DFT results

Within r²SCAN, fluorine interstitial migration in tetragonal strontium titanate (SrTiO3) (I4/mcm) (tetragonal, 1+ charge state) (remark: r2SCAN's barrier changed by +0.56 eV from the smaller supercell to the larger, so it may not be converged in the cell's size; At the highest saddle the closed shell isn't the lowest electronic state) is found to have a migration barrier (in all three dimensions) of 2.60 eV.
Oxygen vacancy hopping in hafnium oxide (HfO2) (monoclinic, 2+ charge state) was studied in RPA+ on r²SCAN's orbitals (remark: not checked against measurements), where its migration barrier (one hop, over the second shortest distance, 2.57 Å) equals 1.04 eV.
The (310) face of quadruple perovskite CaCu3Mn4O12 (2 Cu (out of Cu2Mn2) termination above 3 O, from the bulk band edges) was studied in HSE06, where its ionization potential equals 5.94 eV.
A Ge_i center in orthorhombic magnesium germanium nitride (growth conditions giving the lowest defect formation energy) was studied in r²SCAN with HSE06 band edges, where its formation energy with Fermi level at valence band top (charge -2) equals 15.34 eV.
The O_i-H_i associate in alpha-quartz silica (P3221) was studied in HSE06, where its binding energy (positive if they attract) (Fermi level at the valence band's top) equals -0.69 eV, its binding energy (positive if they attract) (Fermi level at mid-gap) equals 3.14 eV, its binding energy (positive if they attract) (Fermi level at the conduction band's bottom) equals -1.26 eV and its binding energy (positive if they attract) (between neutral defects) equals 3.70 eV.
Within r²SCAN with HSE06 band edges, a v_Se center in tetragonal Ag2InBSe4 (I-4) (growth conditions giving the lowest defect formation energy) (remark: further charges may be stable) is found to have a formation energy with Fermi level at valence band top (charge +2) of 0.89 eV and a formation energy with Fermi level at valence band top (charge 0) of 1.59 eV.
The (10-10) face of hexagonal ruthenium trioxide (RuO3) (P6322) (a half layer of O termination above RuO2) was studied in r²SCAN, where its outer atoms move out from slab middle (O) equals 0.23 Å.
The (010) face of orthorhombic NaCaAsO4 (Pnma) (a half layer of Na termination above O, from the bulk band edges) was studied in r²SCAN, where its electron affinity equals 1.90 eV.
The (011) face of orthorhombic LaRhPd (Imma) (La termination above RhPd2) was studied in r²SCAN, where its work function equals 2.16 eV.
The v_Ga-Zn_Ga associate in monoclinic IGZO (InGaZnO4) (P2/m) (compositionally ordered alloy) was studied in HSE06 (remark: Zn_Ga–v_Ga(+1) can rearrange into a lower defect; the host may rearrange around Zn_Ga–v_Ga(+1)), where its net spin moment (charge +1) equals 3 μB.
Within HSE06, a C_As center in hexagonal SrAs (P-62m) (crystallographic site 2e, x/a = 0, y/b = 0, z/c = 0.3) is found to have a transition level above valence band (+1/0) of 0.54 eV and a transition level below conduction band (+1/0) of 0.12 eV.
A v_Se center in monoclinic Mg6SeS5 (C2/m) was studied in HSE06, where its transition level above valence band (+2/+1) equals 2.17 eV, its transition level below conduction band (+2/+1) equals 1.36 eV, its transition level above valence band (+1/0) equals 2.48 eV and its transition level below conduction band (+1/0) equals 1.06 eV.
A P_Si center in monoclinic Ca4Al2Si2O11 (C2) was studied in HSE06, where its transition level above valence band (+1/-1) equals 4.88 eV, its transition level below conduction band (+1/-1) equals 1.69 eV, its transition level above valence band (-1/-3) equals 5.25 eV and its transition level below conduction band (-1/-3) equals 1.32 eV.
The (100) surface of ZrMnGe (Pnma) (ending in Zr over Mn) was studied in r²SCAN, where its surface energy equals 2.21 J/m2.
Within r²SCAN+rVV10 with HSE06 band edges, a v_S center in rhombohedral CdInAsS (R3m) is found to have a transition level above valence band (+2/0) of 0.25 eV and a transition level below conduction band (+2/0) of 0.66 eV.
Within r²SCAN, the (100) face of tetragonal Ag4CuF5 (I4/m) (F termination above Ag) is found to have a surface energy of 0.57 J/m2.
Within r²SCAN with HSE06 band edges, Sn on Te's site in SrSnTeO6 (P312) (remark: further charges may be stable) is found to have an emission width at 300 K (electron capture at charge -1) of 0.66 eV.
Within HSE06, a C_O center in rhombohedral Bi6TeO12 (R-3) (Wyck. 18f, x/a = 0.04, y/b = 0.17, z/c = 0.88) (remark: further charges may be stable) is found to have a transition level above valence band (+2/-2) of 2.07 eV and a transition level below conduction band (+2/-2) of 1.46 eV.
Within r²SCAN, the (001) face of tetragonal calcium carbide (CaC2) (I4/mmm) (C termination above Ca) is found to have an outer atoms move out from slab middle (C) of -0.13 Å.
The (111) surface of Sc2Zr2O7 (C2/m) (ending in O over O and Sc) was studied in r²SCAN, where its outer atoms move out from slab middle (O) equals -0.12 Å.
Within r²SCAN+rVV10, Pd5AlI2 (I4/mmm) is found to have an exfoliation energy of 24.6 meV/Å², an exfoliation energy of 50 meV/atom, a layer states at Fermi level of 0.23 per eV per atom, a layer work function of 4.65 eV and a layer thickness between outermost nuclei of 7.23 Å.
The (01-15) face of rhombohedral AuGaO2 (R-3m) (a half layer of Au termination above O, from the bulk band edges) was studied in HSE06, where its ionization potential equals 5.23 eV.
The (103) surface of Au2Be (I4/mmm) (ending in Au over Be) was studied in r²SCAN, where its work function equals 5.15 eV.
Within DD-RSH-CAM, a v_S center in orthorhombic Mg4Se3S (Pmn21) (remark: further charges may be stable) is found to have a transition level above valence band (+2/0) of 2.74 eV, a transition level below conduction band (+2/0) of 2.07 eV, a transition level above valence band (0/-1) of 4.62 eV and a transition level below conduction band (0/-1) of 0.19 eV.